We ran rev-vdW-DF2//r²SCAN+rVV10 on the reaction Fe* + F* + Sn(acac)2(g) → Fe(acac)* + SnF(acac)(g) at a top Fe atom (originally bonded to 5 F) on FeF3(01-12) surface at its five-coordinated site (cell area 1.33 nm²) (remark: not checked against measurements) and found that its ligand-uptake reaction energy is -1.12 eV. We ran HSE06-D3(BJ)//r²SCAN+rVV10 on the reaction Ga* + NH3(g) → Ga(NH3)* at a top Ga atom (originally bonded to 5 F) on a-GaF3 (cell area 1.39 nm²) (remark: not checked against measurements; one site of one small amorphous model) and found that its ligand-uptake reaction energy is -1.55 eV. When the reaction Sn(NMe3)* + NMe3(g) → Sn(NMe3)2* at a top Sn atom (originally bonded to 6 F) on SnF4 surface with (001) orientation (cell area 1.65 nm²) is calculated with RPBE//r²SCAN+rVV10 (remark: not checked against measurements; a state may be metastable), the ligand-uptake reaction energy is 0.01 eV. We ran RPBE//r²SCAN+rVV10 on the reaction Mg(dmae)* + Cl* + Hdmae(g) → Mg(dmae)2* + HCl(g) (dmae = 2-dimethylaminoethoxide) at a top Mg atom (originally bonded to 5 Cl) on MgCl2(10-14) (1.56 nm² cell) (remark: not checked against measurements) and found that its ligand-uptake reaction energy is 0.38 eV.